compound & system & theory & remark & shortest bond from adsorbate O to surface Ta [Å] \\
\hline
H₂O₂ at bare θ-TaN(0001) with Ta termination & coverage 1.12 per nm², reacted: split into 2 × OH (on Ta), 1 O-O bond opened & vdW-DF2 & the surface is metastable, as it has a lower form & 2.24 \\